Computed values

[r2SCAN meta-GGA] ordered Sr0.5Ca0.5Au2Zn (space group No. 166): interband ε2 at 3 eV = 4.3, interband ε2 at 5 eV = 5.0
[r²SCAN+U shifted to the HSE06 gap] Ga2Mn3O8 (space group No. 12): n(0) = 2.13, high-frequency relative permittivity = 4.53, refractive index at 589 nm = 2.21, static electronic birefringence = 0.151, Δn at 589 nm = 0.145, Vd = 17
[r²SCAN+rVV10] C15H11NO4S (space group P-1): electron effective mass along an axis tilted 3 degrees from [011] = 2.1 m0, electron effective mass along an axis tilted 14 degrees from [01−1] = 14 m0, CB effective mass me* at 13° from the a* direction = 29 m0
[r2SCAN meta-GGA] pyrochlore Pt2Eu2O7: Pugh ratio (K/G) = 2.19, longitudinal sound velocity = 5.66 km/s, S-wave velocity VS = 3.02 km/s, average speed of sound = 3.37 km/s, θ_Debye = 433 K, lower limit of lattice thermal conductivity = 1.2 W/m·K
[r²SCAN + SOC] TiNiPd6 (space group P4/mmm): local orbital moment on Ni for spin quantisation along the c axis = 0.082 μ_B, m_orb(Ni) for M ∥ a = 0.096 μ_B
[r2SCAN meta-GGA] Ga4Ir5W (space group No. 123): colour parameter L* = 77, CIELAB a* (+ red, − green) = 3, color parameter b* = 7, C* (CIELAB color) = 8
[r2SCAN meta-GGA] low-temperature GaLiSi2O6 clinopyroxene: energy spacing of the two uppermost valence bands = 0.00 eV
[r2SCAN meta-GGA] TiY2Si2 (space group No. 127): Y 4d orbital occupancy per atom = 2.2, centre of gravity of the occupied Y 4d states with respect to the Fermi energy = -1.94 eV, Ti 3d orbital occupancy per atom = 2.8, centre of gravity of the occupied Ti 3d states with respect to the Fermi energy = -0.83 eV, Si 3p orbital occupancy per atom = 3.1, centre of gravity of the occupied Si 3p states with respect to the Fermi energy = -2.42 eV
[r2SCAN meta-GGA] In3PtTi12 (space group No. 123): density of states at the Fermi level = 0.50 per eV per atom
[r2SCAN meta-GGA] PdCaKF6 (space group No. 74): magnetic transition temperature from mean-field theory (MFT) = 162 K, θCW = -168 K, energy span of the magnon dispersion = 82 meV, maximum magnon velocity = 47 km/s, minimum spin-wave velocity = 1.7 km/s
[r2SCAN meta-GGA] Ag3Ca4 (space group No. 166): Re(ε) at 633 nm = -8.9, ε2 at 633 nm = 5.0
[r2SCAN meta-GGA] Bi2Sr2O5 (space group No. 11): band gap pressure coefficient = -16.0 meV/GPa, calculated change in band gap per unit volumetric strain = 0.75 eV, calculated dE_g^dir/d ln V = 0.53 eV, B = 46.5 GPa
[r²SCAN+U+rVV10] VRuCl6 (space group No. 157): nearest-neighbour bond length d(Ru–Cl) = 2.35 angstrom, nearest-neighbour bond length d(V–Cl) = 2.37 angstrom
[r2SCAN meta-GGA] Ag2Pt2La (space group No. 139): density of states at the Fermi level = 0.43 per eV per atom
[r2SCAN meta-GGA] ScMnNiSi2 (space group I-4m2): net spin moment = 0.00 μB/atom
[r2SCAN meta-GGA] RuV2 (space group No. 63): reflectance at 450 nm = 62 %, reflectance at 550 nm = 62 %, reflectance at 633 nm = 61 %, reflectance at 650 nm = 61 %
[r²SCAN+rVV10 shifted to the HSE06 gap] ScLiRb2Br6 (space group No. 225): direct absorption edge (α = 10 μm⁻¹) = 4.74 eV, α_dir(589 nm) = 0.00 per μm, limiting efficiency of a 0.5-micrometre-thick solar cell based on the direct absorption spectrum = 0.0 %
[r2SCAN meta-GGA] MoHfAs4 (space group No. 8): shear modulus of elasticity = 90.6 GPa, Young's modulus E = 220 GPa, Poisson's coefficient ν = 0.21, mass density = 8.66 g/cm^3, B = 127 GPa, AU = 0.30
[r²SCAN+U] Ba2Mn2TiSi2O9(PO4) (space group P-1): magnetic moment at the Ti site = 0.04 μ_B
[r2SCAN meta-GGA] ordered Ta2W0.5Mo0.5 (space group No. 123) (remark: metallic, and in good metals electrons carry most of the heat): electronic heat conductivity λe at 300 K by the Wiedemann–Franz–Lorenz law = 57 W/m·K, Pugh ratio (K/G) = 3.88, longitudinal sound velocity = 4.35 km/s, S-wave velocity VS = 1.91 km/s, average speed of sound = 2.15 km/s, θ_Debye = 248 K, lower limit of lattice thermal conductivity = 0.68 W/m·K
[r2SCAN meta-GGA] Ga4Sc2La (space group No. 71): intraband plasma frequency = 2.95 eV, Fermi velocity vF (rms) = 3.40 ×10⁵ m/s, electrical resistivity times electron MFP = 21.0 ×10⁻¹⁶ Ω m², lowest free-carrier plasma energy = 2.01 eV, largest principal plasma frequency = 3.59 eV, ρλ product along the best axis = 15.0 ×10⁻¹⁶ Ω m²
[r²SCAN+rVV10] AuBiSrSe3 (space group No. 11): bulk modulus B = 49 GPa
[r2SCAN meta-GGA] In2AgSc (space group No. 123): bulk modulus B = 77 GPa
[r2SCAN meta-GGA] CsCl-type RhY: λ at the reflectance dip = 470 nm, reflectivity at the dip = 31 %